When C3 Hf1 Si2 in P3m1, No. 156 is calculated with DFT (PBEsol), the ΔE$_{f}$ is -0.11 eV atom⁻¹. We ran r2SCAN meta-GGA on Cs2 Hg3 S8 Sn2 in P$\bar{1}$, No. 2 and found that its ΔE$_{f}$ is -0.68 eV atom⁻¹. When Hg1 Mg5 Se4 Te2 in P3m1, No. 156 is calculated with r2SCAN meta-GGA, the ΔE$_{f}$ is -1.12 eV atom⁻¹. We ran SCAN on Au1 In1 Pd2 Sn1 in P3m1, No. 156 (remark: doubtful: it includes the strain energy of another functional's geometry) and found that its ΔE$_{f}$ is -0.42 eV atom⁻¹. When Li2MgSnS4 in P2/m is calculated with HSE06 hybrid DFT, the ΔE$_{f}$ is -1.12 eV atom⁻¹. When MnFeB2 in Imm2 is calculated with RPA@r2SCAN (remark: doubtful: it includes the strain energy of another functional's geometry), the ΔE$_{f}$ is -0.14 eV atom⁻¹. We ran r2SCAN meta-GGA on LaAgCuAl3 in P-6m2 and found that its ΔE$_{f}$ is -0.44 eV atom⁻¹. When C1 Pb1 Si6 in P$\bar{4}$2m, No. 111 is calculated with DFT-LDA, the ΔE$_{f}$ is 0.38 eV atom⁻¹.